First-principles data

InGaZnO4 (amorphous, quench rate = 3 K/ps), O atom (bonded to 1 In, 1 Ga and 2 Zn at 1.82 to 2.31 Å), defect-free, quenched sample 5
functional: DFT (r2SCAN)
remark: such values missed their lab check; a learned potential made the glass
¹⁷O quadrupole coupling constant (C_Q): 3.34 MHz
EFG tensor asymmetry: 0.45